Simulation summary

Calculations on Mg30Zn8ZrO40 (P3) with r²SCAN yield a calculated density of 4.35 g/cc, a ΔE vs. competing phases of 94 meV/atom and a cohesive energy of 4.95 eV per atom.
Calculations on triclinic Ca4TiN4 (P-1, triclinic) with r2SCANh yield a calculated E_gap of 2.5 eV.
With r²SCAN, we obtain for the trigonal Tl3Hf7TaSb4S24 (0001) surface (P312, trigonal) (remark: may be polar) a specific surface energy of 0.2 J/m^2.
With HSEsol, we obtain for orthorhombic CaHf2GeO7 (Cmcm, orthorhombic) a calculated minimum direct energy gap of 6.21 eV, a calculated band gap including spin-orbit coupling of 6.06 eV, a calculated density of 7.93 g/cc and a ΔE vs. competing phases of -15 meV/atom.
With r²SCAN, we obtain for orthorhombic Hf3O (Cmmm, orthorhombic) a bulk modulus B of 151 GPa.
With r²SCAN, we obtain for Mo3Sb7 (Im-3m) (no spin) a heat of formation of 0.0 eV per atom.
Calculations on tetragonal W2O7 (I-4, tetragonal) with HSE06, on the structure from r2SCAN yield an ε_inf of 4.20.
With r2SCAN+rVV10, we obtain for rhombohedral Ta2Mo3O14 (R-3m, rhombohedral) a magnetic moment per atom of 0.0 Bohr magnetons per atom.
With GW (G0W0 from r2SCAN), we obtain for tetragonal Ba6In2O8(O2) (I4/m, tetragonal) (start: r²SCAN) a calculated E_gap of 4.6 eV.
With r²SCAN, we obtain for triclinic Zn8In3Ga5O20 (P1, triclinic) a heat of formation of -1.8 eV per atom.
With HSE06, as a correction to r2SCAN+rVV10, we obtain for the (112) surface of CsSe3S3 (P-1) (remark: about 0.4 eV less on a face of like energy) a HSE06 ionization potential of 5.25 eV and an EA (HSE06) of 3.24 eV.
With HSE06+D3, we obtain for orthorhombic La2Se3 (Pnma, orthorhombic) a calculated minimum direct energy gap of 1.18 eV, a calculated band gap including spin-orbit coupling of 1.03 eV and a calculated density of 6.40 g/cc. When La2Se3 (I-43d) is measured, the band gap is 2.3 eV and the density is 6.32 g/cm³.
With PBEsol, we obtain for tetragonal Sr15Ti16N32 (P4mm, tetragonal) a calculated density of 4.61 g/cc, a ΔE vs. competing phases of 59 meV/atom and a total density of states (TDOS) at EF of 0.27 per eV per atom.
Calculations on orthorhombic CaZr2O5 (Cmcm, orthorhombic) with HSE06 yield an ε_inf of 3.52, a min. optical phonon freq. (Γ point) of 89 cm^-1 and a highest Γ-point phonon frequency including LO–TO splitting of 807 cm^-1.
Calculations on Y11MnGa20O48 (C2) with r2SCANh yield a heat of formation of -2.8 eV per atom.
With HSE06, we obtain for CuNiMn2S4 (I-42m) a calculated E_gap of 0.5 eV.